First-principles data

- reaction ScCl3* + Si* → ScCl2* + SiCl* on Sc/Si-terminated ScSi(010) (axes c < a < b): rev-vdW-DF2 (remark: this method puts whole depositions too far uphill; a bond is so stretched that an adsorbate may be little more than its pieces) reaction energy (each species adsorbed separately) 1.80 eV
- Ti(CH3)2* → Ti(CH2)(CH3)* + H* on Si/Ti-terminated Ti5Si3(0001): rev-vdW-DF2 (remark: this method puts whole depositions too far uphill; the program warned about an electronic state) reaction energy (each species adsorbed separately) -0.92 eV
- the reaction N2O* → N2* + O* on Ru(0001) precovered with 1.3 PhEt per nm², 1.59 nm² cell, PhEt: ethylbenzene: r2SCAN+rVV10//rev-vdW-DF2 (remark: not checked against measurements) reaction energy (each species adsorbed separately) -2.78 eV
- fluorinated (-111) surface of monoclinic ZrO2 with 18.0 F atoms per nm², ligand transfer F* + SiHCl(CH3)2 → H* + SiFCl(CH3)2, which hands H to a top Zr atom (originally bonded to 5 F and 3 O), periodic surface cell, 1.33 nm² in area: ωB97M-V//r2SCAN+rVV10 (remark: not checked against measurements; the product has a lower form; the starting site has a lower form; the surface is metastable, as it has a lower form) reaction energy (from the separated reactants to the separated products) 0.72 eV, desorption energy of the gaseous product 0.63 eV
- elementary step CH3OH(ad) → CH3O(ad) + H(ad) on acac-modified Rh(111) (ligand density 1.3 nm⁻²), 1.57 nm² cell, acac: acetylacetonate: RPBE//rev-vdW-DF2 (remark: not checked against measurements) reaction energy (each species adsorbed separately) 0.24 eV
- surface reaction Al(CH3)2I* → Al(CH3)2* + I* over η2-CuAl(001) (Al/Cu termination, b < c < a setting): rev-vdW-DF2 (remark: this method puts whole depositions too far uphill) reaction energy (each species adsorbed separately) 0.04 eV
- loss of the CH3C(CH2)CH3 ligand from adsorbed Cu(CH3C(CH2)CH3), leaving Cu* and CH3C(CH2)CH3* on Al/Cu-terminated θ-CuAl2(101): RPBE//rev-vdW-DF2 (remark: this method puts whole depositions too far uphill) reaction energy (each species adsorbed separately) 0.09 eV
- the reaction CH3N* → CH2N* + H* on Co/Si-terminated CoSi2(110): r2SCAN+rVV10//rev-vdW-DF2 (remark: not checked against measurements) reaction energy (each species adsorbed separately) 0.70 eV